Calculated properties

| compound | space group | method | mean Bader atomic volume of strontium [Å3] | mean Bader atomic volume of indium [Å3] | mean Bader atomic volume of bromine [Å3] | mean Bader atomic volume of chlorine [Å3] |
|---|---|---|---|---|---|---|
| InSrBr₂Cl | P2₁/m | r2SCAN+rVV10 | 19.0 | 32.9 | 38.7 | 32.5 |